| formula | case | functional | remark | result |
|---|---|---|---|---|
| amorphous InGaZnO4 surface model (OH coverage = 6.9 nm⁻²) | band of the bend of OH bonded to Ga and In (the highest in wavenumber of 4 such; one mode per cell) at the reacting site after the step O-H* + O-WF5* → (O)2WF4* + HF (earlier: WF6 binds at O-H and loses F as HF), 1.2 nm² cell | rev-vdW-DF2 | such values missed their lab check in r2SCAN+rVV10; one small patch, and a learned potential made the glass; the product may have lower forms | harmonic wavenumber 1120 cm-1 |
| α-cristobalite SiO2(101) with a single-silanol density of 4.9 nm⁻² | band of the bend of OH bonded to Si (mixed with the Si-O stretch of OH bonded to Si; motion of the slab's own bonds; the 3rd highest in wavenumber of 3 such; one mode per cell) at the reacting site after the step O-H* + SiPh(OMe)3 → O-SiPh(OMe)2* + MeOH, 1.6 nm² cell | r2SCAN+rVV10 | such values missed their lab check in r2SCAN+rVV10; the product may have lower forms | harmonic wavenumber 888 cm-1 |
| otherwise H-terminated Si(110) | band of the antisymmetric Ge-H stretch of GeH3 bonded to Ge (one mode per cell) at the reacting site after the step Ge2H6(g) → GeH3* + GeH3* (at two bonded surface atoms (bare Si and bare Ge)), 1.3 nm² cell | r2SCAN+rVV10 | the product may have lower forms | harmonic wavenumber 2132 cm-1; anharmonic wavenumber (Morse estimate) 2054 cm-1; harmonic wavenumber with D in place of H 1520 cm-1 |
| Mo(110) with O occupying threefold hollows at half-monolayer coverage, (2×1) | band of the antisymmetric deformation of CH3 bonded to Si (mixed with the antisymmetric deformation of CH3 bonded to N; umbrella of CH3 bonded to N; 7 modes per cell) at the reacting site after the step SiMe3(NMe2) → SiMe3* + NMe2*, 1.1 nm² cell | r2SCAN+rVV10 | such values missed their lab check in r2SCAN+rVV10; the product may have lower forms | harmonic wavenumber (intensity-weighted mean) 1446 cm-1; harmonic wavenumber with D in place of H 1043 cm-1 |
| hydroxylated m-HfO2(-111) with 2.3 terminal and 2.3 bridging OH groups per nm² | band of the Hf-O stretch of O bonded to Hf and Mo (mixed with the Mo-O stretch of O bonded to three Hf and Mo; the higher in wavenumber of 2 such; one mode per cell) at the reacting site after the step O-MoO2Cl* + H2O → O-MoO2(OH)* + HCl (earlier: MoO2Cl2 binds at O-H and loses Cl as HCl), 1.3 nm² cell | PBEsol | such values missed their lab check in r2SCAN+rVV10; the product may have lower forms | harmonic wavenumber 483 cm-1 |
| β-Si3N4(0001) with 6.0 NH2 and 6.0 NH per nm² | band of the wag of NH2 bonded to Hf and Si (one mode per cell) at the reacting site before the step N-Hf(NH2)(NMe2)2* + NH3 → N-Hf(NH2)2(NMe2)* + HNMe2 (earlier: Hf(NMe2)4 binds at N-H and loses NMe2 as HNMe2, then NH3 replaces the grafted group's NMe2 with NH2, releasing HNMe2), 1.5 nm² cell | PBEsol | such values missed their lab check in r2SCAN+rVV10 | harmonic wavenumber 784 cm-1 |